1. Fe<sub>7</sub>Ni<sub>2</sub> intermetallic (space group P-31m, No. 162): MACE-MPA-0 (machine-learned potential) bulk modulus 131 GPa